Calculated properties

spinel Y2CdS4 in Fd-3m, +1% (001) biaxial strain, out-of-plane dimension fixed | PET-OMAD-S (machine-learned potential) | strain energy: 2.140 meV/atom | ⟨σ∥⟩ (tension positive): 1.380 GPa
cubic perovskite caesium cadmium chloride, (001) biaxial strain, ε = -1.5% | SevenNet-l3i5+D3(BJ) (machine-learned potential) | strain energy: 2.642 meV/atom | ⟨σ∥⟩ (tension positive): -0.997 GPa